r2SCAN+rVV10 + transition-state theory with a kT/h prefactor run on Si DB backed by three O atoms near the Si0.75Ge0.25(110)/SiO2 interface, Si0.75Ge0.25 strained to Si, 4.3 Å into the amorphous SiO2 from interface 2, total charge 0, reaction: Si-H + HF → Si-F + H2 (remark: one path at one site in one model; not checked against measurements) finished: log10 of the zero-point-energy-corrected forward reaction frequency in Hz (s⁻¹) at 125 °C = -5.0, log10 of the zero-point-energy-corrected forward reaction frequency in Hz (s⁻¹) at 400 °C = 2.5
r2SCAN ΔSCF on HSE06 geometries run on a-SiO2/a-InGaZnO4 stack, O atom (bonded to 1 H at 0.99 Å and 2 In at 2.08 to 2.14 Å; bonded to the added H; 1.0 Å into the amorphous InGaZnO4 from the interface) at a Ga vacancy with added 2 H (charge -1; 2.4 Å into the amorphous InGaZnO4 from the interface) in a stack (remark: atoms' shifts narrowly missed their lab check; one small model of the interface; includes a wider rearrangement of the stack; atoms move off their sites) finished: ΔEB(O 1s) referenced to the average line position inside the a-InGaZnO4 layer without the defect = 0.67 eV